Calculated properties

compound	system	method	remark	peak electron-impact total ionization cross section (TICS) [Å²]
gaseous BH(CO)	name: carbonylhydridoboron	binary-encounter-Bethe (BEB) theory on G0W0 levels//ωB97X-D3(BJ)	this method missed its lab check	5.42
gaseous Si(NMe2)3(NEtMe)	name: tris(dimethylamino)(ethylmethylamino)silane	binary-encounter-Bethe (BEB) theory on Hartree-Fock orbitals with an ωB97M-V threshold	this method missed its lab check	36.0